Q: What does r²SCAN give for Zr incorporated on the Nb sublattice in NbPt (space group P4/mmm, tetragonal) (1 in 16)?
A: The density of states within about 0.4 eV of the Fermi level is 0.598 states/eV per atom.